Computed values

formula, space group, method, result
tetragonal Mg₂Pt₅ZnSi₂, P4/mbm, r2SCAN, distance between the nearest platinum and silicon atoms 2.42 Å; distance between the nearest magnesium and silicon atoms 2.62 Å; distance between the nearest platinum and zinc atoms 2.68 Å
monoclinic YSiF₇, P2₁/c, r2SCAN, m_e* 27.00 m0
Sr2PdCu3Ga4, P-4m2, r2SCAN, occupation n_4d per Pd atom 9.3; occupied Pd 4d band centre relative to E_F -3.40 eV; occupation n_3d per Cu atom 9.7; occupied Cu 3d band centre relative to E_F -3.18 eV; occupation n_4s per Ga atom 1.4; occupied Ga 4s band centre relative to E_F -6.20 eV
tetragonal LaCeSbO₂, I4mm, r2SCAN, ΔE_f -2.95 eV atom⁻¹
rhombohedral MgAl₂Te₄, R3̄m, r²SCAN+rVV10, bulk modulus B 29 GPa
tetragonal Y₃Ag₂Au, P4/mmm, r2SCAN, mean atoms-in-molecules (AIM) basin volume for Y 16.6 Å^3; mean atoms-in-molecules (AIM) basin volume for Ag 30.0 Å^3; mean atoms-in-molecules (AIM) basin volume for Au 31.4 Å^3
triclinic C₁₄H₁₇NO₃, P1̄, r²SCAN+rVV10, n-type DOS effective mass 4.7 m0; effective density of states in the conduction band at 300 K 2.5e+20 per cm³; splitting between the lowest and second-lowest conduction bands 0.08 eV; m_h* 4.8 m0; density of states effective mass of holes 3.7 m0; VB effective density of states at 300 K 1.8e+20 per cm³
C16H18Br2Sn, P21, r²SCAN+rVV10, volume 11.0 Å³/atom
tetragonal IrPdZnSn, I4̄m2, r2SCAN, EFG tensor eigenvalue V_zz for Pd 4.98 ×10²¹ V/m²; asymmetry parameter η of the Pd EFG tensor 0.00; absolute value of eQV_zz/h at the palladium nucleus 79.4 MHz; highest Pd NQR frequency 23.8 MHz; EFG tensor eigenvalue V_zz for Zn -2.45 ×10²¹ V/m²; asymmetry parameter η of the Zn EFG tensor 0.00
orthorhombic NbNiZn, Pmma, r2SCAN, absolute value of eQV_zz/h at the nickel nucleus 3.35 MHz; highest Ni NQR frequency 1.82 MHz; EFG tensor eigenvalue V_zz for Zn 5.24 ×10²¹ V/m²; asymmetry parameter η of the Zn EFG tensor 0.54; absolute value of eQV_zz/h at the zinc nucleus 15.5 MHz; highest Zn NQR frequency 4.41 MHz
Ca2CoPt4Ge3, P-4m2, r2SCAN, ρ × λ (worst axis) 55.4 ×10⁻¹⁶ Ω m²
monoclinic Ba₈GaN₂, C2/m, r²SCAN+rVV10, C11 7.6 GPa; C12 6.9 GPa; C13 2.5 GPa; C22 9.2 GPa; C23 5.4 GPa; C33 8.8 GPa
trigonal Cs₂KBr₃, P3̄m1, r²SCAN+rVV10, "hole effective mass in the ab plane 5.2 m0; c-axis hole mass m_h,c 5.2 m0"
K2CeI4Cl2, C2/m, r²SCAN+rVV10 shifted to the HSE06 gap, refractive index at 589 nm for light polarized almost perpendicular to the bc plane 2.03; n(589 nm) at 9° from c 2.47; b-axis refractive index at 589 nm 2.50
monoclinic LaNi₂Sn₂, P2₁/m, r2SCAN, average Bader charge of La 1.53 e; average Bader charge of Ni -0.60 e; average Bader charge of Sn -0.16 e
tetragonal Y₂Cu₂Zn, P4/mbm, r2SCAN, ρ × λ (worst axis) 15.6 ×10⁻¹⁶ Ω m²
SrAg2GaAl, P4/nmm, r2SCAN, ω_p 5.54 eV; rms Fermi velocity ⟨v_F²⟩^(1/2) 7.62 ×10⁵ m/s; bulk resistivity × electron mean free path 12.7 ×10⁻¹⁶ Ω m²; lowest Drude plasma frequency 4.36 eV; largest intraband plasma frequency 6.04 eV; ρλ product along the best axis 10.4 ×10⁻¹⁶ Ω m²
triclinic CoP₄O₁₁ (cobalt ultraphosphate), P1̄, r²SCAN+U, volume magnetization μ_0M 0.18 T
Ba2RuIr3O12, Cm, r2SCAN, net spin moment 0.00 μB per atom
orthorhombic Ag₃VSe₂S₂, Cmm2, r²SCAN+rVV10, average Bader charge of Ag 0.37 e; average Bader charge of V 1.47 e; average Bader charge of Se -0.57 e; average Bader charge of S -0.71 e
orthorhombic IrZn₅, Cmmm, r2SCAN, g(E_F) 0.28 per eV per atom
Sc4PdCu2Al, R-3m, r2SCAN, volume 17.9 Å³/atom
tetragonal Fr₂IF, P4/nmm, r²SCAN shifted to the HSE06 gap + SOC, RI (long-wavelength limit) 1.71; optical dielectric constant 2.94; refractive index at 589 nm 1.75; Δn (long-wavelength limit) 0.012; Δn(589 nm) 0.014; Abbe value 29
Pt5Sn, R32, r2SCAN, calculated energy band gap 0.00 eV